Simulation summary

AlGa₇As₈ (space group F4̄3m), gold replacing gallium, atomically ordered alloy, substitution at the 4a Wyckoff site, 4 neighbouring As atoms, average site–As distance 2.46 Å by r²SCAN → distance from the Au atom to its nearest neighbour, As (charge -1) 2.49 Å, displacement of the Au atom from the lattice site (charge -1) 0.06 Å, distance from the Au atom to its nearest neighbour, As (charge -2) 2.47 Å, displacement of the Au atom from the lattice site (charge -2) 0.04 Å